r2SCAN meta-GGA predicts that W substituting for Si at the coincidence interface of tetragonal WSi2(110) with N-terminated TiN(111) (one antisite atom per 0.71 nm², matched at 4:9 surface cells, rotated by 0.2°, TiN strained by 1.2% and 0.4%) (remark: not checked against measurements; an idealized interface, with no sites tried inside the TiN) has a surface segregation energy of an antisite defect in bulk WSi₂ to the WSi₂ fracture surface, negative if bound of -4.17 eV.

B2GP-PLYP-D3(BJ)//ωB97X-D3(BJ) gives gas-phase Mo(NH₂)₄ fragmentation yielding Mo(NH₂)₃ and NH₂ (remark: not checked against measurements) a dissociation energy at 0 K of 3.04 eV.

optB86b-vdW on r²SCAN geometries gives Zr on Ti's site in TiAl3 in I4/mmm (remark: not checked against measurements) a dissolution energy of Zr with elemental bulk Zr and Ti as reference states of -0.12 eV.

r²SCAN+rVV10//PBE0-D3(BJ) gives the gas-phase reaction CH3C(CH2)OH → CH2C(CH2)OH + H (remark: not checked against measurements) a ΔHr(T = 298 K) of 353.1 kJ/mol.

r²SCAN+rVV10//rev-vdW-DF2 predicts that the dissociation of adsorbed AlH₃Cl into adsorbed AlH₂Cl and H on the Al/Ir-terminated IrAl(110) surface (remark: the same calculation in rev-vdW-DF2 missed its lab check; a bond is so stretched that an adsorbate may be little more than its pieces; the barrier may be too low, as DFT didn't follow the whole path) has a forward barrier Ea,fwd, referenced to the adsorbed reactant of 0.18 eV.

RPBE-D3//r²SCAN+rVV10 gives GaEt3 adsorbed on bare β-Ga2O3(010) (coverage 0.73 per nm², reacted: split into GaC4H10 (on O) and C2H5 (on Ga), 1 Ga-C bond opened) (remark: not checked against measurements; the surface is metastable, as it has a lower form; other products may be lower) an E_ads for reactive adsorption from the gas phase (negative if exothermic) of -3.07 eV.

GGA-PBEsol gives a 2-atom Au cluster on bare β-Mo2N(001) (lowest form found, unreacted with the surface) (remark: the same calculation in r2SCAN+rVV10 missed its lab check) an energy gain per atom on clustering of isolated adatoms (positive if clustering is favorable) of -0.90 eV, an energy to remove one atom from the cluster as an isolated adatom of -1.80 eV, a formation energy per atom relative to the bulk metal of 0.66 eV and a cluster binding energy per atom with respect to atoms in vacuum (> 0 if bound) of 3.07 eV.

PBE0-D3(BJ)/SMD//B3LYP-D4 gives the Si–N scission reaction between F⁻ and a water-solvated silicon nitride cluster (Si(OH)₃-NHSi(OH)₃) (3 additional explicit water molecules, 1 M etchant, associative mechanism) (remark: this method missed its lab check) a ΔG of the reactant complex vs. separated reactants (25 °C) of 3.3 kJ/mol, a G(TS1) − G(separated reactants) for Si–F formation at 25 °C of 37.9 kJ/mol, a ΔG of the first intermediate (adduct) vs. separated reactants at 25 °C of 22.9 kJ/mol, a Gibbs free energy of the second transition state (H transfer) relative to the separated reactants at 25 °C of 45.3 kJ/mol, a ΔG(separated reactants → adduct Int2) at 25 °C of 9.7 kJ/mol and a ΔG‡ for Si-N cleavage with H transfer via TS3 measured from the separated reactants at 25 °C of 26.7 kJ/mol.

B2GP-PLYP-D3(BJ)//ωB97X-D3(BJ) predicts that the gas-phase dissociation AlMe3(NHMe2) → AlMe2(NHMe2) + CH3 (remark: not checked against measurements) has a dissociation energy at 0 K of 3.62 eV.

r2SCAN meta-GGA gives the Cu vacancy on the Al/Cu-terminated (100) surface of C2/m CuAl (ideally cut from the bulk at the most stable terminating plane, unit-cell β of 125°) (remark: not checked against measurements; this ideal face wouldn't be stable in equilibrium) a Vineyard attempt frequency along [01̄0] of 93 THz and an abs(ν‡), imaginary mode at the transition state, along [01̄0] of 2.1 THz.

rev-vdW-DF2//r²SCAN+rVV10 gives the etch step (*O)2SiF(OH) + HF(g) + NH3(g) → (*O)2SiF2 + H2O(g) + NH3(g) (HF replacing OH, with NH3 as the proton's relay) on hydroxylated α-quartz SiO₂(0001) (9.7 geminal silanols/nm²) (in-plane cell area of 1.44 nm²) (remark: not checked against measurements) a net energy change from isolated reactants to isolated products of 0.12 eV, an energy of the adsorbed products relative to the separated reactants of -0.65 eV and an E(both gaseous products desorbed) − E(both adsorbed) of 0.77 eV.

scalar-relativistic r²SCAN gives a neutral Xe atom interacting with a neutral Re atom in vacuum (spin treatment: unrestricted, state: lowest found) an expectation value of the total spin-squared operator S² at r = 1.5 Å of 3.77, an expectation value of the total spin-squared operator S² at r = 1.6 Å of 3.77, an expectation value of the total spin-squared operator S² at r = 1.8 Å of 3.78, an expectation value of the total spin-squared operator S² at r = 2 Å of 3.77, an expectation value of the total spin-squared operator S² at r = 2.2 Å of 8.78 and an expectation value of the total spin-squared operator S² at r = 2.4 Å of 8.78.